When Y₃As₂Bi (P3̄m1) (P3m1 atomic arrangement with 33% mixed pairs) is calculated with LAK (remark: doubtful: a label or description may not fit the structure that was computed), the density of states within about 0.4 eV of the Fermi level is 0.155 states/eV per atom.